crystal & symmetry & system & functional & remark & result \\
\hline
Pt₉Zn₂In & P4/mmm, #123 & neutral Pt monovacancy (V_Pt) (site 2 of 4), supercell of 24 atoms & PBEsol & - & density of states within about 0.4 eV of the Fermi level 0.754 states/eV per atom \\
SrCuBi & P6̄m2, #187 & - & PBEsol & - & volume 27 Å³ per atom \\
ScCu₉In₂ & C2/m, #12 & neutral Cu monovacancy (V_Cu) (site 3 of 3), supercell of 36 atoms & optB88-vdW & - & density of states within about 0.4 eV of the Fermi level 0.479 states/eV per atom \\
(001)-oriented YCo₂In surface & Pmma, #51 & 21.2 Å slab & r2SCAN & doubtful & surface energy 0.9 J/m² \\